GeF2Cl(CN) was studied in VASP (PBE-MBD), where its E_lattice equals 50.6 kJ mol⁻¹. LiAl3Ti2O9 (P3) was studied in r2SCAN, where its E_f equals -3.20 eV atom⁻¹.